Hg2SeTe2Zn [Cm, no. 8]
functional: HSE
computed Eg: 0.5 eV

GeRhTi (10-10) surface [P6_3/mmc, no. 194], slab thickness = 11.2 Å
functional: GGA-PBEsol
computed Eg: 0.0 eV